| Crystal | Space group | Functional | V/N [Å³/atom] |
|---|---|---|---|
| Mn2GeO6 | P42/mnm | DFT-HSE06 | 9 |
| tetragonal ordered GaSn$_{0.5}$Ge$_{2.5}$ | No. 111 | DFT-r2SCAN | 24 |
| orthorhombic Rb$_{2}$Pt$_{2}$Ge | No. 71 | DFT-r2SCAN | 26 |
| tetragonal LiCaCuSiS$_{4}$ | No. 82 | DFT-r2SCAN | 19 |